Simulation summary

We ran r²SCAN on Co replacing Mg in periclase (magnesium oxide) and found that its cobalt Bader net charge at a total defect charge of +2 is 1.64 e, its cobalt Bader net charge at a total defect charge of +1 is 1.43 e, its cobalt Bader net charge at a total defect charge of 0 is 1.28 e and its cobalt Bader net charge at a total defect charge of -1 is 0.68 e.